With PET-OMat-S (machine-learned potential), we obtain for Ru$_{4}$W (space group I4/m) a bulk modulus of 286 GPa. With HSE06 hybrid DFT, we obtain for the point defect $\mathrm{Cu_{Zn}}$ (site 2 of 2) in BeHgS$_{4}$Zn$_{2}$ (space group R3m) (on 1 of 8 sublattice sites) a calculated widest gap near the Fermi level of 1.833 eV and a calculated gap between filled and empty levels of 0.000 eV. With vdW-DF2, we obtain for Mn4BrClI10 (space group Imm2) a density of states within about 0.4 eV of the Fermi level of 0.654 states/eV per atom, a spin polarisation near the Fermi level of 70.79 % and a largest spin moment on one atom of 3.724 μB. Calculations on a BaNbO$_{6}$Rh(11$\bar{2}$0) slab (space group P312) (7.9 Å thin film) with DFT-LDA yield an ionization potential of 5.80 eV. Calculations on AuNiPt$_{4}$ (space group P4/mmm) with DFT (PBEsol) (remark: doubtful) yield a spin polarisation near the Fermi level of -9.47 %. Calculations on MoVS4 (space group Cm) with HSE06+D3(BJ) yield a calculated band gap of 0.00 eV. With vdW-DF3-opt2, we obtain for a Ca$_{5}$Pb$_{3}$(10$\bar{1}$1) slab (space group P6$_{3}$/mcm) (13.0 Å thin film) a work function of 3.06 eV. With DFT (PBEsol), we obtain for the neutral point defect $\mathrm{Va_{Zn}}$ in a sheet of PSYZn (32-atom cell, μ$_{i}$ = μ$_{i}$(pure element)) a formation energy of 1.96 eV. Calculations on the point defect $\mathrm{W_{Mo}}$ in MoTa$_{2}$ (space group C2/m) (on 1 of 12 sublattice sites) with HISS yield a density of states within about 0.4 eV of the Fermi level of 0.626 states/eV per atom. Calculations on an Ag$_{3}$Al(100) slab (space group C2/m) (6.0 Å thin film) with r2SCAN meta-GGA yield a surface energy of 1.10 J/m². Calculations on the neutral point defect $\mathrm{Nb_{i}}$ in Cu$_{3}$NbS$_{2}$Te$_{2}$ (space group Cmm2) (32-atom simulation cell) with HSE06 hybrid DFT yield a calculated gap between filled and empty levels of 0.724 eV, a net spin moment of the cell of 1 μB and a largest spin moment on one atom of 0.539 μB. Calculations on a FPRuSr(101) slab (space group P4/nmm) (14.5 Å thin film) with HSE06 hybrid DFT yield a density of states within about 0.2 eV of the Fermi level of 0.147 states/eV per atom. When CdS (wurtzite, zincblende) is measured, the hole mass is 0.8 m_e (300 K). With DFT (PBEsol), we obtain for CdS (space group Cm) a hole mass (harmonic mean over directions) of 0.287 m_e. With DFT (PBEsol), we obtain for the (010) surface of Mg3SeTe2 (space group Cc) (13.3 Å film) an electron affinity of 3.47 eV. Calculations on a CO$_{3}$Sr(110) slab (space group Ama2) (8.0 Å thin film) with HISS yield an ionization potential of 7.31 eV. With DFT (PBEsol), we obtain for a RuSc$_{2}$Sn(110) slab (space group P4/mmm) (9.1 Å thin film) a surface energy of 1.51 J/m².